Compound; Case; Theory; Remark; Isotropic ⁴⁵Sc hyperfine coupling constant A_iso [MHz]; Axial anisotropic part b of the scandium-45 hyperfine tensor (A∥ = a + 2b) [MHz]
m-zirconia; scandium at the zirconium position, charge +1, spin 1, about C1 symmetry, nucleus: Sc with 7 O at 2.10 to 2.22 Å, part of the defect, 2.16 Å from the atom with the most spin; PBEsol on HSE06 geometries; "transition-metal guests' couplings missed their lab check; a lower, rearranged state exists"; -9.57; 0.46
2H-aluminum nitride; scandium at the aluminum position paired with the hydrogen interstitial, charge 0, spin 1/2, about Cs symmetry, nucleus: Sc with 1 H at 2.03 Å and 4 N at 2.05 to 2.11 Å, part of the defect, 2.03 Å from the atom with the most spin; DD-PBE0 on HSE06 geometries; "transition-metal guests' couplings missed their lab check; this charge is never the stable one"; -16.8; 12.2
wurtzite gallium nitride; scandium at the gallium position paired with a nitrogen monovacancy, charge +2, spin 1/2, about Cs symmetry, nucleus: Sc with 3 N at 2.02 to 2.05 Å, part of the defect and with the most spin; HSE06; transition-metal guests' couplings missed their lab check; 168; 19.3
4H-silicon carbide; fluorine at the carbon position paired with scandium at the silicon position, 4H polytype, charge +1, spin 1/2, on the hexagonal site of C and the quasi-cubic site of Si, about Cs symmetry, nucleus: Sc with 4 C at 2.08 to 2.94 Å and 1 F at 2.12 Å, part of the defect, 3.0 Å from the atom with the most spin; DD-PBE0 on HSE06 geometries; transition-metal guests' couplings missed their lab check; 59.1; 11.5